Crystal, Case, Method, Remark, Isotropic part of the nitrogen-14 hyperfine tensor [MHz], ¹⁴N dipolar HFCC A_dip (A∥ = A_iso + 2A_dip) [MHz], ¹⁴N NQCC [MHz], net spin within the atom's Voronoi cell [electrons]
wurtzite AlN, "complex of B replacing Al and Ge replacing Al, charge 0, spin 1/2, about C1 symmetry, nucleus: N with 3 Al at 1.85 to 1.89 Å and 1 Ge at 2.03 Å, 2.03 Å from the atom with the most spin", DD-PBE0 on HSE06 geometries, this charge is never the stable one, 82.1, 7.81, 1.44, 0.177